{"compound": "Mo2GaC MAX phase", "space_group": "P63/mmc, #194", "system": "r2SCAN structure", "method": "HSE06", "G/A (ballistic) across (0001) [×10¹⁵ S/m²]": 0.488, "G/A (ballistic) across (10-10) [×10¹⁵ S/m²]": 0.870, "G/A (ballistic) across (11-20) [×10¹⁵ S/m²]": 0.874, "G/A (ballistic) across (10-11) [×10¹⁵ S/m²]": 0.861}
{"compound": "PdSn", "space_group": "Pnma, #62", "system": "r2SCAN structure, axes b < a < c", "method": "HSE06", "G/A (ballistic) across (001) [×10¹⁵ S/m²]": 0.372, "G/A (ballistic) across (100) [×10¹⁵ S/m²]": 0.455, "G/A (ballistic) across (010) [×10¹⁵ S/m²]": 0.462, "G/A (ballistic) across (110) [×10¹⁵ S/m²]": 0.483, "G/A (ballistic) across (101) [×10¹⁵ S/m²]": 0.460, "G/A (ballistic) across (011) [×10¹⁵ S/m²]": 0.451}
{"compound": "A15 Mo3Ga", "space_group": "Pm-3n, #223", "system": "r2SCAN structure", "method": "HSE06", "G/A (ballistic) across (001) [×10¹⁵ S/m²]": 0.619, "G/A (ballistic) across (110) [×10¹⁵ S/m²]": 0.548, "G/A (ballistic) across (111) [×10¹⁵ S/m²]": 0.553}
{"compound": "La2H5", "space_group": "I41/amd, #141", "system": "r2SCAN structure", "method": "r²SCAN + spin-orbit coupling", "G/A (ballistic) across (001) [×10¹⁵ S/m²]": 0.229, "G/A (ballistic) across (100) [×10¹⁵ S/m²]": 0.156, "G/A (ballistic) across (110) [×10¹⁵ S/m²]": 0.147, "G/A (ballistic) across (101) [×10¹⁵ S/m²]": 0.184, "G/A (ballistic) across (111) [×10¹⁵ S/m²]": 0.169}
{"compound": "ZrMoP", "space_group": "P-62m, #189", "system": "r2SCAN structure", "method": "r2SCAN", "G/A (ballistic) across (0001) [×10¹⁵ S/m²]": 0.354, "G/A (ballistic) across (10-10) [×10¹⁵ S/m²]": 0.219, "G/A (ballistic) across (11-20) [×10¹⁵ S/m²]": 0.222, "G/A (ballistic) across (10-11) [×10¹⁵ S/m²]": 0.330}
{"compound": "pyrite-type PdSb2", "system": "r2SCAN structure", "method": "PBEsol", "G/A (ballistic) across (001) [×10¹⁵ S/m²]": 0.269, "G/A (ballistic) across (110) [×10¹⁵ S/m²]": 0.274, "G/A (ballistic) across (111) [×10¹⁵ S/m²]": 0.274}
{"compound": "Ca3Au", "space_group": "Pnma, #62", "system": "r2SCAN structure, axes c < a < b", "method": "PBEsol", "G/A (ballistic) across (111) [×10¹⁵ S/m²]": 0.311}
{"compound": "Sr3Hg2", "space_group": "P4/mbm", "system": "r2SCAN structure", "method": "r2SCAN", "remark": "a lower, magnetic state may exist", "G/A (ballistic) across (001) [×10¹⁵ S/m²]": 0.349, "G/A (ballistic) across (100) [×10¹⁵ S/m²]": 0.260, "G/A (ballistic) across (110) [×10¹⁵ S/m²]": 0.286, "G/A (ballistic) across (101) [×10¹⁵ S/m²]": 0.356, "G/A (ballistic) across (111) [×10¹⁵ S/m²]": 0.361}